{"formula": "rhombohedral Rh10GeAs4", "sg": "#166", "xc": "r2SCAN", "Rh 4d PDOS per atom integrated over occupied states": 8.3, "rhodium 4d band centre (filled states only, Fermi level at zero) [eV]": -2.51, "Ge 4s PDOS per atom integrated over occupied states": 1.3, "germanium 4s band centre (filled states only, Fermi level at zero) [eV]": -9.57, "Ge 4p PDOS per atom integrated over occupied states": 2.7, "germanium 4p band centre (filled states only, Fermi level at zero) [eV]": -4.03}
{"formula": "tetragonal CrFePt14", "sg": "#123", "xc": "r2SCAN", "absolute local spin moment on Cr including SOC [μB]": 3.01, "absolute local spin moment on Fe including SOC [μB]": 3.55}
{"formula": "K2CrHf2Se6", "sg": "C2/m", "xc": "r²SCAN+rVV10", "EFG Vzz (K) [×10²¹ V/m²]": -1.98, "K-site field-gradient asymmetry parameter": 0.08, "magnitude of the K quadrupole coupling constant [MHz]": 2.89, "K NQR frequency ν_NQR (highest line) [MHz]": 1.44, "EFG Vzz (Cr) [×10²¹ V/m²]": 7.01, "Cr-site field-gradient asymmetry parameter": 0.26}
{"formula": "PuZr2N4", "sg": "Cmcm", "xc": "r2SCAN", "absolute local spin moment on Pu including SOC [μB]": 3.33}